Calculated properties

[HSE] Nb4W2CoCu (space group R-3m): enthalpy of formation = 0.0 eV/atom
[SCAN] Mg2Ga2O5 (space group P63/mmc), lattice fixed to that of Mg2In2O5: reflectivity at 589 nm = 14.57 %, n(589 nm) = 2.220, absorption index k at 589 nm = 0.160, n(193 nm) = 2.090, absorption index k at 193 nm = 0.639